r2SCAN+rVV10 gives SrPb2O2I2 [C2/m] a lowest optical phonon at the zone centre (negative if imaginary) of 40.52 cm⁻¹.
vdW-DF-cx gives Sr2SI2 [R-3m] (remark: without LO-TO splitting) a highest zone-center phonon frequency of 221 cm⁻¹.
HSE06 hybrid DFT gives hexagonal Hf2GeN [P63/mmc, #194] (+1.2% biaxial strain in the (0001) plane) (remark: without LO-TO splitting) a highest zone-center phonon frequency of 527 cm⁻¹.
DFT (PBEsol) gives orthorhombic Rb2AuCl [Cmcm, #63] a shear modulus (Hill average) of 7.72 GPa, a Young's modulus (Hill average) of 19.80 GPa, a Poisson's ratio (Hill average) of 0.283, a longitudinal speed of sound in a polycrystal of 2.322 km/s and a transverse speed of sound in a polycrystal of 1.278 km/s.
DFT (PBEsol) predicts that monoclinic Cu2Ge3O8 [C2/m, #12] (remark: not the ground state) has a bulk modulus of 151 GPa.
mBEEF gives trigonal Mg2CdO3 [P-3m1, #164] (-1.6% biaxial strain in the (10-10) plane) a calculated band gap of 2.79 eV.
r2SCAN meta-GGA gives monoclinic Sr2N2Cl [C2/c, #15] (-3% biaxial strain in the (001) plane, other dimensions held) (remark: without LO-TO splitting) a highest zone-center phonon frequency of 1291 cm⁻¹.
LDA (VWN) gives cubic CoGeSi [F-43m, #216] a calculated band gap of 0.00 eV.
PET-MAD-S 1.6 (machine-learned potential) gives orthorhombic Zn5S2Se3 [Imm2, #44] a volume of 21.4 Å³ per atom.
r2SCAN+SOC predicts that rhombohedral GaAl2BAs4 [R3m, #160] (on the lattice of GaAl2BP4) has a calculated band gap of 0.72 eV.
DFT (PBEsol) predicts that TlInCl3 [R3] (+1.5% biaxial strain in the (0001) plane, other dimensions held) has an energy relative to the unstrained cell of 2.079 meV/atom and a mean in-plane stress, positive in tension of 0.684 GPa.
SevenNet-0 (machine-learned potential) gives cubic Fe7Co [Im-3m, #229] a volume of 11.7 Å³ per atom.